| compound | space group | case | theory | remark | result |
|---|---|---|---|---|---|
| α-cristobalite SiO2(101) with 4.9 single silanols per nm² | - | band of the O-H stretch of weakly hydrogen-bonded OH bonded to Si (the lower in wavenumber of 2 such; one mode per cell) at the reacting site before the step O-H* + RuCp2 → O-Ru(C5H5)* + CpH, 1.6 nm² cell | rev-vdW-DF2 | such values missed their lab check in r2SCAN+rVV10 | wave number (harmonic) 3540 cm⁻¹ |
| V_Si near the nitrided SiO2/4H-SiC interface on the polar faces | - | 5.8 Å into the 4H-SiC from interface 1, the Si face, (0001), of 4H-SiC against nitrided SiO2, at a site bonded to 4 C, Fermi level at the VBM of 4H-SiC, against Si | HSE06 hybrid DFT | one site in one model; the defect moves or rebonds away from this site; not checked against measurements | formation energy, charge state +2 3.39 eV; formation energy, charge state 0 6.70 eV |
| a single Cl adatom on bare RuO2(110) | - | - | r²SCAN+rVV10 | this method missed its lab check on barriers; the slab's magnetism may be an artefact | minimum activation energy for surface diffusion by hopping 0.621 eV |
| amorphous oxide with a metal composition of In:Ga:Zn = 3:2:1 | - | In atom (bonded to 6 O; 3.71 Å from the defect) at interstitial H (charge -1; as H on metal; nearest metals Ga at 1.6 Å, Ga at 2.9 Å, In at 3.0 Å, Zn at 3.5 Å and Ga at 3.5 Å) | r2SCAN meta-GGA | such values missed their lab check, which had only other elements; a learned potential made the glass; usually not the lowest form at this charge | ¹¹⁵In quadrupole coupling C_Q (eQV_zz/h) 189 MHz; EFG asymmetry parameter η 0.13 |
| monoclinic zirconia | #14 | point defect Ni_{Zr}, charge -2, spin 1, about C1 symmetry, nucleus: Ni with 5 O at 1.98 to 2.27 Å, part of the defect and with the most spin | HSE06 hybrid DFT | not checked against measurements; the sign means little, as η is near 1 | ⁶¹Ni quadrupole coupling constant 8.27 MHz; EFG asymmetry parameter η 0.96 |
| SiGe (space group F-43m) doped with 7.3×10²⁰ cm⁻³ Cd occupying 3.12% of the Si sublattice | - | ordered alloy, neutral dopants in a periodic supercell, undoped r2SCAN lattice parameters, without SOC | LAK on r²SCAN geometries | not checked against measurements; its carriers are neither clearly free nor bound | net magnetic moment per dopant 1.65 μ_B; on-site magnetic moment of cadmium 0.15 μ_B; moment carried by the atoms neighbouring cadmium 0.42 μ_B |
| SiCl3 adsorbed on Ni-terminated δ-Ni2Si(100) (axes b < a < c) precovered with 13.4 Si per nm² | - | surface cell area 1.05 nm² | r²SCAN+rVV10//rev-vdW-DF2 | the same calculation in rev-vdW-DF2 missed its lab check on clean surfaces; the surface itself rearranges | energy of formation from HCl(g), SiH4(g) and H2(g) -3.85 eV; weakening of adsorption relative to the clean surface (positive if weaker) 0.38 eV |
| Li atom occupying an Ru site in amorphous Ru70Ta30 | - | mean across local environments, one per site | PBEsol on r²SCAN geometries | not checked against measurements; a learned potential made the glass; only 2 sites gave a value; sites were chosen for an easy hop of the host's atom | solute–vacancy binding energy for an adjacent Ru vacancy (positive = attraction) 0.07 eV; migration energy for exchange with a neighbouring Ru vacancy 0.09 eV |